First-principles data

a single Cu adatom at an A step (with a square microfacet) of Ag(111); r²SCAN+rVV10; d_NN(Ag) at the step foot: 2.53 angstrom; Bader atomic charge at the step foot: 0.06 e; absolute value of the Hirshfeld magnetic moment at the step's foot: 0.00 μB